DFT results

Crystal  Symmetry  Functional  Lowest zone-centre optic mode frequency (negative when imaginary) [cm^-1]
ordered Mg3P0.5As1.5  R-3m  SevenNet-0 (machine-learned potential)  46.68
ZrSiC2  P3m1  DFT-PBEsol  -36.18
In3GaP4  Cmmm  PET-MAD-S 1.6 (machine-learned potential)  -49.75
PbZn4Se3Te2  R3m  SevenNet-l3i5 (machine-learned potential)  12.47